Computed values

At the rev-vdW-DF2//r2SCAN+rVV10 level, the etch step (*Si)(*SiH)2SiCl + HF(g) → (*Si)(*SiH)SiClF + *SiH2 (HF breaking the Si-Si chain bond) on H-terminated Si(110) (one H per surface Si atom) (1.25 nm² surface cell) (remark: not checked against measurements) shows a reactant adsorption energy (negative if bound) of -0.22 eV and an energy of the product state with respect to the non-interacting reactants of 0.28 eV.
According to harmonic transition-state theory on r2SCAN+rVV10//rev-vdW-DF2, the Hf(NH)I$_{4}$* fragmentation step giving HfI$_{4}$* + NH* on a HfN(100) slab with an Hf/N mixed termination (remark: the same calculation in rev-vdW-DF2 missed its lab check on barriers; the saddle has no imaginary mode on a rigid slab) has a log10 k$_{fwd}$ (s⁻¹) at 200 °C of -9.7, a log10 k$_{fwd}$ (s⁻¹) at 300 °C of -5.9, a log10 k$_{fwd}$ (s⁻¹) at 400 °C of -3.2 and a 300 °C reverse rate constant per site at unit coverages, log10(k/s⁻¹) of 0.7.
According to r2SCAN+rVV10, a gain peak (mostly the bend of NH bonded to two Si) in the infrared difference spectrum (after less before, reacting groups only, field normal to the surface, 20 cm-1 line width) of the step N-H* + Si(nPr)(OMe)3 → N-Si(nPr)(OMe)2* + MeOH on β-phase Si$_{3}$N$_{4}$ (0001) surface with areal densities of 6.0 NH$_{2}$/nm² and 6.0 NH/nm² (cell area 1.5 nm²) (remark: not checked against measurements; the product may have lower forms) has an increase in infrared intensity per cell (equivalent single line of the same height) of 75 km/mol.
At the LAK on r2SCAN geometries level, an In atom (bonded to 6 O; 3.55 Å from the defect) at interstitial H (charge -1; as H on metal; nearest metals In at 1.9 Å, In at 1.9 Å, In at 3.1 Å, In at 3.3 Å and Zn at 3.4 Å) in amorphous InZnO_x (In/Zn = 5/1) (remark: such values missed their lab check, which had only other elements; a learned potential made the glass; usually not the lowest form at this charge) shows an indium-115 quadrupolar coupling C_Q of -263 MHz.
According to rev-vdW-DF2, CH2CH2OH adsorbed on Mo(110) precovered with 8.9 Cl per nm² (1.12 nm² cell) (remark: the layer rearranges into a higher form than its reference, and a lower one may exist) has a net atoms-in-molecules (AIM) charge of the adsorbate of -0.37 e, an adsorbate-induced work function change of -0.08 eV and a harmonic ν$_{max}$ of the adsorbate of 3106 cm-1.
According to HSE06, the gallium-fluorine pair (Ga$_\text{Si}$–F$_\text{i}$) in 4H-SiC (4H polytype, charge -1, spin 1/2, on the hexagonal site of Si, about C1 symmetry, nucleus: C with 4 Si at 1.87 to 1.89 Å, 2.82 Å from the atom with the most spin) (remark: this charge is never the stable one) has a ¹³C hyperfine A-tensor eigenvalue closest to zero of 17.8 MHz, an intermediate-magnitude principal value of the ¹³C hyperfine tensor of 18.1 MHz, a ¹³C hyperfine principal value A$_{zz}$ (largest in magnitude) of 35.7 MHz and a core spin-polarisation contribution to the ¹³C Fermi contact term of -6.02 MHz.
At the HSE06 on r2SCAN geometries level, the recoil ejection of F from the surface of α-cristobalite SiO$_{2}$ (101) face, 4.9 single silanols per square nanometre, after adding 0.6 HF units per square nanometre (momentum imparted along the outward normal to F lying 1.62 Å below the uppermost atom and held to the surface by 1 F-Si bond, 1.63 nm² surface cell at 0 K) (remark: not checked against measurements) shows an energy to remove a neutral F atom to infinity without relaxation of 7.01 eV.
According to rev-vdW-DF2, Al(CH3CH(CH2)CH3)3 adsorbed on Al/Sc-terminated Al3Sc(111) precovered with 2.0 Me-amd per nm² (2.03 nm² cell, Me-amd: N,N'-dimethylacetamidinate) has a shortest Al(adsorbate)–Al(surface) bond length of 2.94 Å, a shortest Al-Sc distance (adsorbate Al, surface Sc) of 3.09 Å, a shortest C-Sc distance (adsorbate C, surface Sc) of 2.55 Å, a longest Al-C bond length in the adsorbate of 2.06 Å and a maximum C–C bond distance in the adsorbate of 1.56 Å.
According to HSE06, W on Hf's site next to a vacancy of O in HfZrO4 (space group Pc) (an ordered alloy, in its lowest form at each charge) (remark: not checked against measurements) has a formation energy shift per percent of tensile biaxial (001) strain, q = +4, at E$_{F}$ = E$_{V}$ of -110 meV/% and a strain coefficient of the formation energy for uniaxial stress along [100], tension positive, charge state q = +4, E$_{F}$ = VBM of -113 meV/%.
At the rev-vdW-DF2 level, an ordered monolayer of the sulfonic acid C10H5F17O3S (R-SO3H → RSO3* + H*, R = 1H,1H,2H,2H-perfluorodecyl, H* on a surface anion) on bare (001)-oriented monoclinic ZrO$_{2}$ surface (remark: this kind of calculation missed its lab check; at one density or more, includes a rearrangement of the surface) shows a most favourable monolayer density in terms of energy per molecule (of 1.86, 2.48 and 3.73) of 1.86 molecules/nm².
According to LC-ωPBE-D3(BJ)/SMD//B3LYP-D4, Si–Br bond cleavage by F⁻ in Si(SiH$_{3}$)$_{3}$–Br (a cluster model of halogen-etched silicon) in aqueous solution (associative attack at 1 molar etchant, with 3 more water molecules included explicitly) (remark: this method missed its lab check; no saddle was found, so a constrained structure stands in for it) has a G$_{rel}$(TS2) at 25 °C (Si–Br bond rupture, isolated reactants = 0) of -24.3 kJ/mol.
At the r2SCAN level, an O atom (bonded to 3 Ga; 2.43 Å from the defect) at an O vacancy holding one H (charge -1; as H on metal; the missing O was bonded to 3 Ga; nearest metals Ga at 1.8 Å, Ga at 1.8 Å, Ga at 2.6 Å, Ga at 3.4 Å and Ga at 3.5 Å) in amorphous InGaO_x (In/Ga = 1/5) (remark: not checked against measurements; a learned potential made the glass; metals trap two of the electrons, and in HSE06 such forms are almost never as stable as charge +1; includes a lasting rearrangement of the glass; without the cell's charged background, about 0.2 eV higher per unit of positive charge; with the core hole its sign may differ) shows an initial-state chemical shift of the O 1s binding energy from its mean in the defect-free film of 0.21 eV and an initial-state oxygen 1s core-electron binding energy minus that of the same atom without the defect of 0.38 eV.